Computed values

Si3CGe2 (I-4m2) / DFT-PBEsol / unit cell dimension a 3.610 Å / c lattice constant 15.60 Å / density 3.945 g cm⁻³ / mean nearest-neighbor separation 2.184 Å / shortest interatomic distance 2.049 Å